[GGA-PBE] Cu2 Hf1 Sb4 Sr1 (P4mm), pressure: 4 GPa: unit-cell parameter a = 4.244 Å, cell parameter along the c axis = 9.851 Å, mass per unit volume = 8.238 g/cm3, average nearest-neighbor distance ⟨dNN⟩ = 2.848 Å, minimum distance from Cu to its nearest neighbors = 2.612 Å, maximum first-shell bond length around copper = 2.649 Å
[GGA-PBE] α-cristobalite silicon dioxide (P4_12_12): formation energy per atom = -2.71 eV/atom; vs experiment: formation enthalpy = -909 kJ/mol (α-cristobalite, 298 K)
[rigid-ion Morse (force field)] ScAl3O6 (Cm), +3.6% biaxial strain in the (100) plane: energy difference ΔE with respect to the unstrained lattice = 21.98 meV per atom, average in-plane stress (tensile positive) = 9.609 GPa
[LDA] CaPd2Si2 (I4/mmm) (remark: doubtful: it includes the strain energy of another functional's geometry): formation energy per atom = -0.84 eV/atom
[WC] Fe1 Ge1 Rh1 (P-62m) (remark: doubtful: it includes the strain energy of another functional's geometry): formation energy per atom = -0.18 eV/atom
[PBE+U] Ag1 K1 O3 V1 (Cmcm): unit-cell parameter a = 6.166 Å, lattice parameter b = 11.14 Å, cell parameter along the c axis = 5.500 Å
[SevenNet-l3i5 (machine-learned potential)] C1 V1 W1 (P3m1): arithmetic mean of the Voigt and Reuss shear moduli = 89.52 GPa, Hill-averaged Young's modulus = 240.9 GPa, stiffness matrix element C11 = 364.5 GPa, stiffness matrix element C12 = 172.8 GPa, stiffness matrix element C13 = 218.3 GPa, stiffness matrix element C33 = 404.6 GPa
[PBE+SOC] δ-WN (P-6m2), +1.2% biaxial strain in the (0001) plane: D(E) averaged from about 0.2 eV below to about 0.2 eV above EF = 0.559 states/eV per atom, Fermi velocity averaged over the Fermi surface = 6.219 10⁵ m/s
[GGA-PBEsol] O5 Ti1 W1 (Pmc2_1), shear strain of +1.5% between the [001] and [010] directions: energy difference ΔE with respect to the unstrained lattice = 0.251 meV per atom, σ_shear = 0.323 GPa
[r²SCAN] zinc-blende GaN (F-43m), -1.2% biaxial strain in the (001) plane: average electronic part of the relative permittivity = 5.449; vs experiment: unstrained GaN (zinc blende, F-43m): electronic permittivity = 5.35 (single crystal, 300 K)
[GGA-PBEsol] Cu3 Se2 (Cmm2), under biaxial strain of -2.4% in the (001) plane: D(E) averaged from about 0.2 eV below to about 0.2 eV above EF = 0.790 states/eV per atom
[PET-OMat-S (machine-learned potential)] ordered Sn0.0625Ge0.3125Si0.625 (P1), under uniaxial strain of -3.6% in the [010] direction: volume per atom = 21.7 A^3/atom
[PBE+D4] Ag2 Li3 Mg3 (Amm2), under biaxial strain of +2% in the (001) plane: D(E) averaged from about 0.2 eV below to about 0.2 eV above EF = 0.343 states/eV per atom
[GFN1-xTB (tight binding)] wurtzite germanium carbide (P6_3mc), initial structure: wurtzite: speed of sound (longitudinal, polycrystalline) = 7.349 km/s, shear sound speed (polycrystalline) = 4.394 km/s, Debye temperature from elastic constants = 624.9 K
[SevenNet-l3i5+D3(BJ) (machine-learned potential)] MgIn2Te4 (I-4): formation energy per atom = -0.44 eV/atom
[SevenNet-l3i5 (machine-learned potential)] Mn1 O4 Ti1 (Cmmm) (remark: without LO-TO splitting): maximum zone-center phonon frequency (no LO-TO splitting) = 755 1/cm